| Formula | Symmetry | Case | Functional | Remark | Result | experiment |
|---|---|---|---|---|---|---|
| TaCu4Al5 | #123 | - | r2SCAN | - | calculated density 6.967 g/cm³; mean NN distance 2.583 Å; cell length a 2.895 Å; c-axis length 16.21 Å; mean bond length between the Cu site and its 8 nearest neighbours 2.556 Å | - |
| GeCoSi | #62 | - | r2SCAN | - | calculated density 6.608 g/cm³; mean NN distance 2.334 Å; cell length a 5.722 Å; length of lattice vector b 4.292 Å; c-axis length 6.534 Å; mean bond length between the Co site and its 10 nearest neighbours 2.569 Å | - |
| Zn2SnTe3 | #164 | - | r2SCAN | - | calculated density 6.725 g/cm³; mean NN distance 2.931 Å; cell length a 4.184 Å; c-axis length 10.30 Å; mean bond length between the Zn site and its 6 nearest neighbours 2.898 Å | - |
| Cu6Fe2GeS8 | P-4m2 | - | r2SCAN | not the ground state | calculated density 4.622 g/cm³; mean NN distance 2.277 Å; cell length a 7.475 Å; c-axis length 5.287 Å; mean bond length between the Ge site and its 4 nearest neighbours 2.259 Å | - |
| Sr3NiSb2O9 | #164 | - | HSE06 | - | calculated density 6.175 g/cm³; mean NN distance 2.120 Å; cell length a 5.629 Å; c-axis length 6.950 Å; mean bond length between the Ni site and its 6 nearest neighbours 2.046 Å | - |
| Ti3Ag3Au | Amm2 | - | PBEsol | - | calculated density 9.597 g/cm³; mean NN distance 2.744 Å; cell length a 4.686 Å; length of lattice vector b 4.687 Å; c-axis length 20.93 Å | - |
| Co5Ru4 | #139 | - | r2SCAN | - | calculated density 10.41 g/cm³; mean NN distance 2.539 Å; cell length a 7.741 Å; c-axis length 3.721 Å; mean bond length between the Ru site and its 12 nearest neighbours 2.610 Å | - |
| Li2PbCrO4 | #121 | - | HSE06 | - | calculated density 5.788 g/cm³; mean NN distance 1.928 Å; cell length a 5.265 Å; c-axis length 6.977 Å; mean bond length between the Pb site and its 8 nearest neighbours 2.677 Å | - |
| Sr3MgZr4O12 | #111 | - | HSE06 | - | calculated density 5.222 g/cm³; mean NN distance 2.162 Å; cell length a 5.695 Å; c-axis length 8.275 Å; mean bond length between the Mg site and its 4 nearest neighbours 2.322 Å | - |
| ScBi3Ru2O9 | #12 | - | PBEsol | - | calculated density 8.790 g/cm³; mean NN distance 2.063 Å; cell length a 16.74 Å; length of lattice vector b 5.762 Å; c-axis length 4.004 Å; lattice angle β of the conventional cell 94.98 ° | - |
| PtNiGeSi | #6 | - | r2SCAN | - | calculated density 10.39 g/cm³; mean NN distance 2.356 Å; cell length a 5.475 Å; length of lattice vector b 3.492 Å; c-axis length 5.926 Å; lattice angle β of the conventional cell 90.41 ° | - |
| ordered Sr0.5Ba0.5O2 | #12 | - | r2SCAN | - | calculated density 5.229 g/cm³; mean NN distance 1.876 Å; cell length a 7.749 Å; length of lattice vector b 3.658 Å; c-axis length 7.377 Å; lattice angle β of the conventional cell 118.7 ° | - |
| NbW2CrN2 | #99 | - | r2SCAN | - | calculated density 12.96 g/cm³; mean NN distance 2.111 Å; cell length a 3.024 Å; c-axis length 7.571 Å; mean bond length between the Nb site and its 5 nearest neighbours 2.188 Å | - |
| Pt2Pb3Se3Te2 | #166 | - | r2SCAN | - | calculated density 9.726 g/cm³; mean NN distance 2.899 Å; cell length a 4.189 Å; c-axis length 50.70 Å; mean bond length between the Pt site and its 6 nearest neighbours 2.699 Å | - |
| C8H28F10N4O2Ti2 | #14 | at p = 2.5 GPa | PBEsol | not the ground state | calculated density 2.054 g/cm³; mean NN distance 1.230 Å; distance from carbon to the closest atom in its first coordination shell 1.096 Å; longest C–X distance (X = first-shell neighbor) 1.101 Å; volume strain ε_V -12.68 % | - |
| Pt10FeNi | #10 | - | r2SCAN | not the ground state | calculated density 18.98 g/cm³; mean NN distance 2.660 Å; cell length a 5.423 Å; length of lattice vector b 4.704 Å; c-axis length 7.213 Å; lattice angle β of the conventional cell 100.9 ° | - |
| Cu2CdSiTe4 | #39 | - | HSE06 | - | calculated density 5.693 g/cm³; mean NN distance 2.586 Å; cell length a 8.658 Å; length of lattice vector b 8.620 Å; c-axis length 12.16 Å | Cu2CdSiTe4 (tetragonal, I-42m): density = 5.8811 g/cm³ (calculated from X-ray cell) |
| HfAl2Ga6 | P6/mmm | - | r2SCAN | - | calculated density 7.076 g/cm³; mean NN distance 2.669 Å; cell length a 7.849 Å; c-axis length 2.862 Å; mean bond length between the Hf site and its 14 nearest neighbours 2.982 Å | - |
| FeRh2Ga3 | #123 | - | PBEsol | - | calculated density 10.21 g/cm³; mean NN distance 2.523 Å; cell length a 2.946 Å; c-axis length 8.822 Å; mean bond length between the Rh site and its 8 nearest neighbours 2.588 Å | - |
| Ba2CuBr6 | #139 | - | r2SCAN | - | calculated density 5.029 g/cm³; mean NN distance 2.861 Å; cell length a 5.265 Å; c-axis length 19.48 Å; mean radius of the first coordination shell around the bromine site 3.363 Å | - |
| Eu4GeSTe4 | #107 | - | PBEsol | - | calculated density 6.793 g/cm³; mean NN distance 2.970 Å; cell length a 4.385 Å; c-axis length 31.10 Å; mean bond length between the Eu site and its 6 nearest neighbours 3.116 Å | - |
| W3MoCu2Co10 | #123 | - | PBEsol | - | calculated density 12.43 g/cm³; mean NN distance 2.507 Å; cell length a 5.121 Å; c-axis length 6.948 Å; mean bond length between the Co site and its 12 nearest neighbours 2.526 Å | - |
| Nb4Al2BC | P312 | - | r2SCAN | - | calculated density 6.249 g/cm³; mean NN distance 2.361 Å; cell length a 5.435 Å; c-axis length 13.97 Å; mean bond length between the Al site and its 12 nearest neighbours 3.007 Å | - |
| C4H10 | P21/c | -2.4% biaxial strain in the (001) plane | HSE06+D3 | - | calculated density 0.923 g/cm³; mean NN distance 1.093 Å; distance from carbon to the closest atom in its first coordination shell 1.091 Å; longest C–X distance (X = first-shell neighbor) 1.096 Å | - |